First-principles data

With r2SCAN, we obtain for CsK2Yb(PO4)2 (space group P-3m1) a formation energy from the elements of -2.74 eV/atom. Calculations on CuCrF5 (space group C2/c) with r²SCAN+U yield a formation energy from the elements of -2.47 eV/atom. Calculations on SnNb3O6 (space group P63/mcm) with r2SCAN yield a formation energy from the elements of -2.31 eV/atom. With r2SCAN, we obtain for Cu2ZnSiTeSe3 (space group Cm) a formation energy from the elements of -0.41 eV/atom. Calculations on Sr8V6O19 (space group C2) with r²SCAN+U yield a formation energy from the elements of -2.94 eV/atom. With r2SCAN, we obtain for Gd2Si2O7 (gadolinium disilicate) (space group P2_1/c) a formation energy from the elements of -3.44 eV/atom. With r2SCAN, we obtain for LiLa4CuO8 (space group Cmmm) a formation energy from the elements of -3.03 eV/atom. Calculations on MgAlON (space group Pca2_1) with r2SCAN yield a formation energy from the elements of -2.22 eV/atom.